CuAl₂ (copper dialuminide) (I4/mcm), random substitution of aluminum by niobium, 6.2 defects per 100 lattice sites, i.e. 9% of the Al sublattice, static lattice, directionally averaged
functional: LDA + Kubo-Greenwood on PBEsol geometries
residual resistivity: 81.2 μΩ cm
residual resistivity per defect concentration: 13 μΩ cm per % of sites

an interstitial N2 molecule in amorphous In-Zn oxide (In:Zn = 1:5), at a site beside a void where it rests at charge 0 as an N2 molecule, with N bonded to no metal, and N bonded to Zn at 2.23 Å, Fermi level at the conduction band minimum, against N2 gas
functional: DD-PBE0
remark: a learned potential made the glass; not checked against measurements; without dispersion; one site in one model; includes a lasting rearrangement of the glass
formation energy (charge 0): 1.18 eV

H-terminated Ge(111) (one H per top Ge atom) with 3.2 H per nm² additionally adsorbed, reaction 1/2 H2(g) → H(surface), 1.25 nm^2 surface supercell
functional: HSE06//r2SCAN+rVV10
remark: r2SCAN+rVV10 missed its lab check on metals; a rebuilt layer, which a real surface needn't reach
mean reaction energy (from zero up to this coverage): 0.26 eV
mean reaction energy (from 1.6 per nm² up to this coverage): 0.12 eV

CoCp2 adsorbed on bare AlN(10-10), associative (non-dissociative) adsorption at 1.08 nm⁻²
functional: RPBE-D3//r2SCAN+rVV10
remark: not checked against measurements; partly dissociated, with a bond stretched by over 18%; at best metastable, as a reacted form is lower in r2SCAN+rVV10
adsorption energy (negative if bound): -1.85 eV

aqueous cleavage of the Si-N bond of Si(OPO(OH)2)(OH)2-NHSiH3 (a cluster model of nitride in phosphoric acid) by H2PO4⁻, associative attack at 1 molar etchant, with 3 more water molecules included explicitly
functional: B3LYP-D4/C-PCM
remark: this method missed its lab check; ωB97M-V's Si-N barriers are far below those from measured etch rates
Gibbs energy rise at 25 °C (between the two points that set ωB97M-V's barrier): 38.4 kJ/mol

C_N at the (11-21) twin boundary of WC-type TaN, 0.66 nm² per solute atom
functional: r2SCAN
remark: not checked against measurements
segregation energy from a substitutional site in bulk TaN (negative if bound) (most stable site): -0.08 eV

4H-SiC with a nitrided SiO₂ dielectric on its polar faces, O vacancy (charge +2; 3.9 Å into the amorphous SiO2 from the interface at the Si face (0001) of 4H-SiC; nearest its centre are O at 2.3 Å, Si at 2.3 Å and Si at 2.5 Å) in a stack
functional: PBEsol on HSE06 geometries
remark: atoms' shifts narrowly missed their lab check; one small model of the interface
initial-state O 1s binding-energy shift caused by the defect (one atom 3.0 Å from the defect's centre): 2.13 eV
initial-state O 1s binding-energy shift caused by the defect (one atom 3.1 Å from the defect's centre): 1.19 eV
initial-state N 1s binding-energy shift caused by the defect (one atom 3.2 Å from the defect's centre): 1.19 eV
initial-state O 1s binding-energy shift caused by the defect (one atom 3.3 Å from the defect's centre): 0.72 eV
initial-state Si 2p binding-energy shift caused by the defect (one atom 3.5 Å from the defect's centre): 1.39 eV
initial-state Si 2p binding-energy shift caused by the defect (one atom 3.7 Å from the defect's centre): 1.12 eV

non-crystalline Al₂O₃ carrying 7.2 OH per nm² of surface, N atom (in C8H25N4Zr; bonded to 2 C and Zr; one of 3 alike) of reacted Zr(NMe2)4 (turned into C8H25N4Zr (with H from the slab, on O)), surface coverage 0.45 nm⁻²
functional: r2SCAN ΔSCF on r2SCAN+rVV10 geometries
remark: not checked against measurements; one small patch, and a learned potential made the glass; the surface is metastable, as it has a lower form; other products may be lower
core-level N 1s binding-energy shift (relative to N bonded to 2 C and Zr in gaseous Zr(NMe2)4): -0.56 eV
initial-state part of the N 1s shift (relative to N bonded to 2 C and Zr in gaseous Zr(NMe2)4): 0.05 eV
final-state (screening) part of the N 1s shift (relative to N bonded to 2 C and Zr in gaseous Zr(NMe2)4): -0.61 eV

the reaction Ru(Me-amd)2(CO)2* → Ru(CH3NC(CH3)NCH2)(Me-amd)(CO)2* + H* on Ru(0001) precovered with 13.2 Al per nm², 1.59 nm² cell, Me-amd: N,N'-dimethylacetamidinate
functional: harmonic transition-state theory on RPBE//rev-vdW-DF2
remark: the barrier may be too high, as the path starts above the reactants' lowest state; the surface itself rearranges; the layer rearranges into a higher form than its reference, and a lower one may exist; the search may have missed a lower arrangement of the layer; may be too fast, as any rise to the separated fragments isn't counted
log10 of the reaction probability per collision from the gas (300 °C): -32.8

gaseous BH2Br, name: bromoborane
functional: G0W0@ωB97X-D3(BJ)//ωB97X-D3(BJ)
remark: not checked against measurements
binding energy of occupied level 6 (counted from the highest, with levels of like energy grouped): 24.7 eV

unsupported 6-cation-layer (010) slab cleaved from ferroelectric o-HfO₂ (Pca21), top and bottom surfaces each with 2 NH replacing oxygen per 26 Å² cell, polar direction c
functional: r2SCAN+rVV10
remark: not checked against measurements
mean bond length of N bound to 4 cations (inside the film): 2.09 Å
mean Bader charge of N bound to 4 cations (inside the film): -1.63 e

a-InGaZnO (In:Ga:Zn = 4:1:1), In atom (bonded to 5 O and 1 H; to 6 O without the defect; 2.00 Å from the defect) at an O vacancy holding one H (charge +1; as H on metal; the missing O was bonded to 3 In; nearest metals In at 2.1 Å, In at 2.2 Å, In at 2.9 Å, In at 3.7 Å and In at 3.7 Å)
functional: LAK on r2SCAN geometries
remark: such values missed their lab check, which had only other elements; a learned potential made the glass; the sign means little, as η is near 1
quadrupole coupling C_Q of ¹¹⁵In: -135 MHz

hydroxylated α-cristobalite SiO₂(101) (single silanols, 4.9 OH/nm²), band of the bend of OH bonded to Hf and Ti (one mode per cell) at the reacting site after the step Hf-O-H* + TiCl4 → Hf-O-TiCl3* + HCl (earlier: HfCl4 binds at O-H and loses Cl as HCl, then H2O replaces the grafted group's Cl with OH, releasing HCl (three times)), supercell cross-section 1.6 nm²
functional: r2SCAN+rVV10
remark: such values missed their lab check in r2SCAN+rVV10; the product may have lower forms
harmonic wavenumber: 769 cm-1

ZrSi₂ (zirconium disilicide) (Cmcm), isolated 0.99 nm thick (010) slab, 6 atomic layers, Si termination top and bottom, bulk-truncated d_12(Si–Zr) = 2.14 Å
functional: RPBE on rescaled r2SCAN geometries
remark: not checked against measurements
excess energy over the bulk crystal (0 K, surplus atoms referred to diamond Si): 0.386 eV/atom
excess energy per nominal surface area (0 K, surplus atoms referred to diamond Si): 1.81 J/m²

amorphous Ga-Zn oxide (Ga:Zn = 1:5), O atom (bonded to 4 Zn; 3.60 Å from the defect) at interstitial H (charge -1; as a hydroxyl; nearest metals Zn at 2.5 Å, Zn at 2.5 Å, Zn at 2.6 Å, Zn at 2.6 Å and Zn at 2.9 Å)
functional: LAK on r2SCAN geometries
remark: such values missed their lab check; a learned potential made the glass; it may ionize in a larger cell; metals trap two of the electrons, and in HSE06 such forms are almost never as stable as charge +1; includes a lasting rearrangement of the glass
quadrupole coupling C_Q of ¹⁷O: -2.25 MHz

the reaction MoCp2Cl2* → MoCp2Cl* + Cl* on Mo(110) precovered with 1.7 (Cp) per nm², 1.75 nm² cell
functional: RPBE//rev-vdW-DF2
remark: an adsorbed state may be short-lived; the path may rise further; only an estimate, as no saddle converged; further bonds break past the saddle
activation barrier from the adsorbed reactant: 0.58 eV